First-principles data

With DFT (r2SCAN), we obtain for Ga₂AlBSb₄ in I4̄2m an electron effective mass of 0.25 m0.

Calculations on NaTlCaS₂ in C2/m with DFT (LDA) yield an electron effective mass of 0.48 m0.

With r2SCAN+D4, we obtain for SrCaNCl in P6̄m2 an electron effective mass of 0.71 m0.

Calculations on RbAu₂PS₄ in I222 with HISS+SOC yield an electron effective mass of 0.54 m0.

Calculations on InAl₃As₂Sb₂ in Cm with DFT (r2SCAN) yield an electron effective mass of 0.18 m0.

Calculations on NaAgGa₂Te₄ in I4̄ with DFT (PBEsol) yield an electron effective mass of 0.10 m0.

Calculations on HfTiN₂S in I4mm with MS0 (remark: doubtful) yield an electron effective mass of 0.35 m0.

Calculations on CsMg2Zn2As3 in Pmmm with DFT (PBEsol) yield an electron effective mass of 0.13 m0.